First-principles data

Calculations on the point defect Mn_{Si} in β-Si3N4 (charge -2, spin 5/2, about Cs symmetry, nucleus: Mn with 4 N at 1.97 to 1.99 Å, part of the defect and with the most spin) with r2SCAN on HSE06 geometries (remark: transition-metal guests' couplings missed their lab check; the orbital term is left out, and may be large) yield an A_iso(⁵⁵Mn) of -81.6 MHz and an axial hyperfine constant b(⁵⁵Mn) (A∥ = A_iso + 2b) of -1.32 MHz.